According to PBEsol+SOC, Ag2FeCuBi2O8 (P-4, #81) has a net spin moment of 0.2 μ_B/atom.
At the MVS level, Fe2Pt5Ni3 (C2/m, #12) shows a net spin moment of 1.1 μ_B/atom.
At the TASK level, Mg2Mn2S3Se (Cm, #8) (+2% uniaxial deformation along [001]) shows a net spin moment of 0.0 μ_B/atom.
According to GGA-PBEsol, MnBAsO (Pmc21) (at 6 GPa) has a net spin moment of 0.0 μ_B/atom.
According to r²SCAN, RaCrS2 (P4/nmm) (spins alternating (100) planes) has a net spin moment of 0.0 μ_B/atom.
According to r²SCAN+rVV10, HfNbMoS6 (R3, #146) (remark: not the ground state) has a net spin moment of 0.3 μ_B/atom.
According to GGA-PBEsol, MnNi2P (P4/mmm, #123) (remark: doubtful: it relaxed to a cell whose proportions differ from the given one's by over 8%) has a net spin moment of 0.0 μ_B/atom.
At the r²SCAN level, Mn4AgC2As (P-6m2, #187) shows a net spin moment of 1.3 μ_B/atom.